DFT results

compound & theory & remark & smallest bond length between Ta of the adsorbate and Si of the surface [angstrom] & shortest bond from adsorbate Ta to surface Ta [angstrom] & smallest bond length between C of the adsorbate and Ta of the surface [angstrom] & smallest bond length between H of the adsorbate and Ta of the surface [angstrom] & smallest bond length between Cl of the adsorbate and Ta of the surface [angstrom] & Ta–C bond length in the adsorbate [angstrom] \\
\hline
Ta(CH$_{3}$)Cl$_{2}$ adspecies on the Si termination of TaSi$_{2}$(10$\bar{1}$2) & rev-vdW-DF2 & the surface itself rearranges & 2.59 & 2.94 & 2.56 & 2.23 & 2.57 & 2.24 \\